r²SCAN gives an O atom (bonded to 3 Ga; 3.68 Å from the defect) at an O vacancy holding two H (charge +2; as one H on metal and a hydroxyl; the missing O was bonded to 3 Ga; nearest metals Ga at 1.8 Å, Ga at 1.8 Å, Ga at 2.5 Å, Ga at 3.3 Å and Ga at 3.4 Å) in a-GaZnO (Ga:Zn = 5:1) (remark: such values missed their lab check; a learned potential made the glass) a NQCC C_Q for ¹⁷O of 5.28 MHz and an EFG asymmetry parameter η of 0.56.

TASK gives an N vacancy near the interface of pseudomorphic Al0.5Ga0.5N on GaN(0001) (6.1 Å into the Al0.5Ga0.5N from interface 1, the Ga face, (0001), of GaN against Al0.5Ga0.5N, at a site bonded to 2 Al + 2 Ga) (remark: one site in one model; the same calculation in HSE06 missed its lab check) an Et − Ev (+1/0), GaN of 2.89 eV.

PBE0-D3(BJ)/SMD//B3LYP-D4 gives aqueous-phase Ge–H bond breaking induced by NH2O⁻ in the Ge(SiH3)3–H cluster representing SiGe (associative pathway, 3 additional explicit waters, etchant concentration 1 mol/L) (remark: this method missed its lab check; the change with temperature is unreliable; ωB97M-V's barriers for Ge and SiGe are far above those from measured etch rates) a log₁₀(k_TST/s⁻¹) per bond (80 °C, [etchant] = 1 M) of -7.3.

RPBE//rev-vdW-DF2 gives the reaction IrF6* → IrF5* + F* on Ir(211) precovered with 3.7 B per nm² (1.09 nm² cell) (remark: the clean surface was searched harder than the layer; the clean surface's value is doubtful; further bonds break past the saddle) an ETS(covered) − ETS(clean), both relative to the gas phase of -1.32 eV.

optB86b-vdW gives a bilayer of α-In2Se3-type In2S3 (fourfold side up) on α-In2Se3-type In2S3 (fourfold side down) sliding from AbBcA BaCcB to AbBcA CbAaC stacking (at +2% biaxial strain, sites lettered from the bottom, anions in capitals) (remark: not checked against measurements) an a (fixed at the monolayer value for the given strain) of 3.960 Å, a change in the electrostatic potential offset (upper vacuum plateau minus lower) of -6.1 mV, a switchable 2D polarization (half the absolute change in out-of-plane dipole moment per unit area) of 0.027 pC/m, a maximum lateral force per unit area during interlayer sliding of 425 MPa, a monolayer (1L) 2D stiffness C11 of 68.0 N/m and a monolayer (1L) 2D stiffness C12 of 26.6 N/m.

r²SCAN gives Nb_{Zn} in zincblende zinc(II) sulfide (remark: the spin is unsure) a number of unpaired electrons in the +3 charge state of 0.0, a number of unpaired electrons in the +2 charge state of 1, a number of unpaired electrons in the +1 charge state of 2, a number of unpaired electrons in the 0 charge state of 3, a m_loc(Nb), q = +2, PAW-sphere projection of 0.73 μ_B and a m_loc(Nb), q = +1, PAW-sphere projection of 1.39 μ_B.

RPBE on rescaled r2SCAN geometries predicts that a free-standing (101) slab, 1.27 nm thick, of Os2Al3 intermetallic (No. 139) (21 atomic planes thick, aluminum outermost on each side, initially 0.59 Å from the aluminum plane beneath, conduction along [010] at 300 K) (remark: not checked against measurements; functionals differ widely on its moments) has a ballistic conductance per unit width G/W of 8.38 G₀/nm, an area-specific ballistic conductance G_bal/A of 0.504 ×10¹⁵ S/m², an area-normalized ballistic conductance relative to bulk of 0.938, a σ/σ_bulk in the constant relaxation time approximation with τ = τ_bulk of 0.694 and a majority-spin fraction of the ballistic conductance of 46 %.

HSE06 (relaxed in HSE06) gives an interstitial H2 in amorphous InGaZnO_x (In:Ga:Zn = 4:2:3) (mean of void-adjacent sites) (remark: a learned potential made the glass; not checked against measurements) a lowest single-hop diffusion barrier for H2 (q = 0) of 1.32 eV.

r2SCAN on HSE06 geometries predicts that the Sc_{Hf}–W_{Hf} pair in monoclinic hafnium dioxide (No. 14) (charge +2, spin 1/2, about C1 symmetry, nucleus: O with 1 W at 1.98 Å, 1 Hf at 2.10 Å and 1 Sc at 2.10 Å, 2.75 Å from the atom with the most spin) has a ¹⁷O quadrupole coupling constant of -2.78 MHz and a Voronoi spin population of the atom of 0.037 electrons.

r²SCAN predicts that a Zn atom (bonded to 5 O; 3.86 Å from the defect) at interstitial H (charge -1; as a hydroxyl; nearest metals Zn at 2.2 Å, In at 2.5 Å, Zn at 2.5 Å, Zn at 2.6 Å and Zn at 2.7 Å) in a-InZnO (In:Zn = 1:2) (remark: not checked against measurements; a learned potential made the glass; it may ionize in a larger cell; metals trap two of the electrons, and in HSE06 such forms are almost never as stable as charge +1; includes a lasting rearrangement of the glass; without the cell's charged background, about 0.2 eV higher per unit of positive charge; with the core hole its sign may differ) has an initial-state Zn 1s core-level binding energy shift relative to the Zn average in the defect-free film of -0.19 eV and a Zn 1s BE shift (initial state only, same atom, defective minus pristine) of -0.02 eV.

transition-state theory on HSE06-D3(BJ)//r2SCAN+rVV10 with a CCSD(T) cluster correction predicts that the etch step (*O)3SiF + CF2(g) → (*O)2SiF-CF2-*O (CF2 inserting into the Si-O back bond) on a-SiO2 with a surface fluorine concentration of 4.1 at./nm² (initial-state d(Si–F) = 1.56 Å, d(Si–O) = 1.61, 1.62, 1.64 Å, broken bond 1.62 Å, 1.45 nm² surface cell) (remark: r2SCAN+rVV10 missed its lab check on barriers; one patch of a glass that a learned potential made; one site of one small amorphous model; the surface is metastable, as it has a lower form) has a log₁₀ of the barrier-crossing rate (s⁻¹ per free site) from the gas phase at 25 °C and 1 Torr of -13.0, a log₁₀ of the barrier-crossing rate (s⁻¹ per free site) from the gas phase at 250 °C and 1 Torr of -7.0, a log₁₀ of the barrier-crossing rate (s⁻¹ per free site) from the gas phase at 600 °C and 1 Torr of -3.7, a log10 k (k in s⁻¹, reaction from the adsorbed state, 25 °C) of -6.1 and a log10 k (k in s⁻¹, reaction from the adsorbed state, 250 °C) of 1.2.

HSE06 gives Ta_{Al} in ordered In0.25Al0.75As (No. 215) (ordered alloy) (remark: spin-orbit coupling matters here, and is left out; less sure for a partly filled d or f shell) a (2+/1+) double donor level above the valence band of 0.37 eV, a (2+/1+) double donor level below the conduction band of 1.78 eV, a (1+/0) donor level above the valence band of 1.03 eV and a (1+/0) donor level below the conduction band of 1.12 eV.